DFT results

According to PBE0-D3(BJ)//ωB97X-D3(BJ), the exit-channel complex of the gas-phase RuCl₂(CO)₃ + SiCl₃ → RuCl(CO)₃ + SiCl₄ abstraction (2S+1 = 2) (remark: not checked against measurements) has a ΔH(298 K) relative to separated reactants of -179.3 kJ mol⁻¹.
According to PBE0-D3(BJ)//ωB97X-D3(BJ), the product adduct in the gas-phase ligand-exchange reaction of ReF$_{6}$ with AlH(CH$_{3}$)$_{2}$ to give ReHF$_{5}$ and Al(CH$_{3}$)$_{2}$F (multiplicity = 2) (remark: not checked against measurements; strong spin-orbit coupling is left out) has a ΔH(298 K) relative to separated reactants of -218.3 kJ mol⁻¹.
At the PW6B95-D3(BJ)//ωB97X-D3(BJ) level, the post-reactive complex in the gas-phase abstraction reaction of O atoms with Ga(C$_{2}$H$_{5}$)$_{3}$ to give Ga(CH$_{3}$CH)(C$_{2}$H$_{5}$)$_{2}$ and OH (triplet spin state) (remark: not checked against measurements) shows a ΔH(298 K) relative to separated reactants of -221.0 kJ mol⁻¹.
According to PBE0-D3(BJ)//ωB97X-D3(BJ), an intermediate of the gas-phase ligand exchange MgCp2 + Al(CH3)3 → Mg(CH3)Cp + Al(CH3)2Cp (singlet spin state, old bonds retained alongside the new) (remark: not checked against measurements) has a ΔH(298 K) relative to separated reactants of -43.8 kJ mol⁻¹.
At the PBE0-D3(BJ)//ωB97X-D3(BJ) level, the reactant complex of the gas-phase protolysis Al(NH2)F2 + NH3 → Al(NH2)2F + HF (singlet) (remark: not checked against measurements) shows a ΔH(298 K) relative to separated reactants of -133.1 kJ mol⁻¹.
According to ωB97M-V//ωB97X-D3(BJ), the product complex of the gas-phase protolysis TaH2(CH3O)Cp2 + CH3OH → TaH(CH3O)2Cp2 + H2 (spin singlet) (remark: not checked against measurements) has a ΔH(298 K) relative to separated reactants of -50.7 kJ mol⁻¹.
At the PBE0-D3(BJ)//ωB97X-D3(BJ) level, the pre-reaction complex of the gas-phase protolysis ScCl$_{3}$ + PH$_{3}$ → Sc(PH$_{2}$)Cl$_{2}$ + HCl (spin singlet) (remark: not checked against measurements) shows a ΔH(298 K) relative to separated reactants of -92.5 kJ mol⁻¹.
According to PW6B95-D3(BJ)//ωB97X-D3(BJ), the product complex of the gas-phase ligand exchange Nb((CH3)3CN)(N(CH3)2)3 + SiH2I2 → Nb((CH3)3CN)(N(CH3)2)2I + SiH2IN(CH3)2 (spin singlet) (remark: not checked against measurements) has a ΔH(298 K) relative to separated reactants of -162.1 kJ mol⁻¹.